Computed values

1. low-density a-InGaZnO4 (ρ = 5.24 g/cm³), In atom (bonded to 4 O; 3.14 Å from the defect) at an O vacancy holding one H (charge -1; as H on metal; the missing O was bonded to 2 Ga and 1 Zn; nearest metals Ga at 1.4 Å, Ga at 1.4 Å, Zn at 1.9 Å, Ga at 3.8 Å and In at 3.8 Å): LAK on r2SCAN geometries (remark: such values missed their lab check, which had only other elements; a learned potential made the glass; metals trap two of the electrons, and in HSE06 such forms are almost never as stable as charge +1) ¹¹⁵In quadrupolar coupling constant C_Q 224 MHz